Computed values

Within r²SCAN, La substituting for Sr in Sr2PdAg (P4/mmm) (1 in 16) is found to have a lattice parameter a of 3.794 Å, a cell length c of 7.607 Å, an avg. dopant–NN distance (14 neighbors) of 3.437 Å and a change in average atomic volume of -0.046 %.